compound & symmetry & method & remark & average volume per atom [Å³/atom] \\
\hline
Mo$_{2}$VO$_{6}$ & P4$_{2}$/mnm & SevenNet-l3i5 (machine-learned potential) & doubtful: it relaxed to a cell whose proportions differ from the given one's by over 8% & 11.5 \\